DFT results

DFT (PBEsol) run on In2AlGaNAs3 (#25) finished: theoretical bandgap energy = 0.0 eV
evGW@r²SCAN run on InGaY4P6 (Cm) finished: theoretical smallest direct gap = 0.622 eV
DFT (PBEsol) run on Fe6BSi2 (P-62m) finished: elastic stiffness constant C13 = 171.6 GPa, elastic stiffness constant C33 = 259.7 GPa, elastic stiffness constant C44 = 148.9 GPa, highest zone-center phonon frequency of the computed cell = 635.5 cm⁻¹, maximum local spin moment = 2.168 Bohr magnetons, Poisson's ratio (Voigt–Reuss–Hill average) = 0.304
MACE-MPA-0 (machine-learned potential) run on InAl3P2Sb2 (C2) finished: lowest zone-center optical phonon frequency (negative if imaginary) = 73.70 cm⁻¹